{"compound": "PbTiO3 (lead titanate)", "space_group": "R3m, rhombohedral", "system": "substitutional Tl on the Pb site (Tl(Pb))", "method": "DFT-r2SCAN", "defect emission linewidth (FWHM) at T = 300 K [eV]": 0.50, "Huang-Rhys factor of the defect": 13.8}
{"compound": "Pb4PtZr3O12", "space_group": "R3c, rhombohedral", "system": "substitutional K on the Pb site (K(Pb))", "method": "DFT-r2SCAN", "defect emission linewidth (FWHM) at T = 300 K [eV]": 0.50, "Huang-Rhys factor of the defect": 8.2}